First-principles data

## TS-1 of the aqueous oxidation of the Ge–Si bond of Ge(SiH3)3–SiH3 (cluster representing SiGe) by ClO⁻, 3 further explicit waters, etchant at 1 mol/L, multistep oxidation; at this point: Si-O forms
ωB97M-V/SMD//B3LYP-D4 results
WBI(Ge–Si_leaving): 0.92
intrinsic atomic orbital (IAO) charge on the Ge center: -0.31 e
leaving Si atom charge (IAO): 0.54 e